First-principles data

crystal	system	method	remark	free-surface segregation energy from a substitutional site in bulk WSi2 (negative if bound) (solute on the WSi2 fracture surface) [eV]
Ru substituting for Si at the tetragonal WSi2(110)/Ti-terminated TiN(111) coincidence interface	one solute per 0.71 nm² of interface, lattice-matched at 4:9 surface cells with a 0.2° twist, mismatch strain of 1.2% and 0.4% taken up by TiN	r2SCAN	not checked against measurements; an idealized interface, with no sites tried inside the TiN; the conductor would break within itself first	-3.55